Simulation summary

* α-oxygen, started as C2/m: optB86b-vdW computed band-gap energy 1.5 eV